Computed values

formula & symmetry & system & theory & remark & substitution energy [eV] \\
\hline
A15 Mo3Ge & - & Ti substituting for Mo, 1 out of 24 & PET-OMat-S (machine-learned potential) & - & -0.96 \\
La5Si3O & Fmmm & F substituting for O, 1 out of 4 & DFT-HSE06 & - & 0.25 \\
HfTi4NbN6 & P4mm & V substituting for Hf, 1 in 4 & PET-OMAD-S (machine-learned potential) & - & 1.33 \\
ordered In0.6Al0.4As & I-4m2 & Ge substituting for In (site 2 of 2), 1 out of 9 & SevenNet-l3i5+D3(BJ) (machine-learned potential) & - & 0.61 \\
CdSiP2 & I-42d & Bi substituting for Cd, 1 out of 10 & DFT-HSE06 & - & 2.65 \\
RuCeSi3 & I4mm & Pd substituting for Ru, 1 out of 5 & DFT-r2SCAN & - & 0.26 \\
Zr3GaN & Cmcm & C substituting for N, 1 in 6 & DFT-HSE06 & - & 1.79 \\
Ni2HfSi2 & I4/mmm & Ag substituting for Hf, 1 out of 5 & OFR2 & doubtful: it includes the strain energy of another functional's geometry & 3.55 \\